Crystal	Case	Functional	Remark	Result
CH3CH2I* → CH3CHI* + H* on Ru(0001) precovered with 9.8 O/nm²	surface cell area 1.02 nm²	r²SCAN+rVV10//rev-vdW-DF2	the same calculation in rev-vdW-DF2 missed its lab check on clean surfaces' barriers; the layer rearranges into a higher form than its reference, and a lower one may exist; any barrier to entering the layer is left out	saddle-point energy with respect to the gaseous reactant -0.16 eV
surface reaction CH3CH(CH3)OH_ads → CH3CH(CH2)OH_ads + H_ads on Mo(110) with 1.7 × 10¹⁴ cm⁻² of preadsorbed C6H6	surface cell area 1.75 nm²	r²SCAN+rVV10//rev-vdW-DF2	the same calculation in rev-vdW-DF2 missed its lab check on clean surfaces' barriers; any barrier to entering the layer is left out	saddle-point energy with respect to the gaseous reactant 0.04 eV
the reaction RhF6* → RhF5* + F* on Rh(111) precovered with 9.9 Si per nm²	1.01 nm² cell	r²SCAN+rVV10//rev-vdW-DF2	the same calculation in rev-vdW-DF2 missed its lab check on clean surfaces' barriers; the slab's lower magnetic state isn't used; further bonds break past the saddle	saddle-point energy with respect to the gaseous reactant -8.31 eV; ΔETS relative to the clean surface (gas-phase reference for both) -3.66 eV
reaction Co(iPr-amd)2* → Co(CH3CH(CH3)NC(CH3)NC(CH3)CH3)(iPr-amd)* + H* on Co/Si-terminated CoSi(100) precovered with 1.9 N(CH3)2 per nm²	1.56 nm² cell, iPr-amd: N,N'-diisopropylacetamidinate	RPBE//rev-vdW-DF2	the barrier may be far too high, as the path may not begin at the reactant's lowest pose; may be bound too weakly, as this method favours another spin	saddle-point energy with respect to the gaseous reactant 4.79 eV; ΔETS relative to the clean surface (gas-phase reference for both) 4.21 eV